Calculated properties

Cu [#225], substitutional-interstitial Ti-B pair (Ti on the Cu site), periodic simulation cell of 108 sites; RPBE on rescaled r2SCAN geometries (remark: not checked against measurements; the lone B has another site of nearly the same energy); E_bind for the most energetically favourable geometry found (positive if bound) 0.244 eV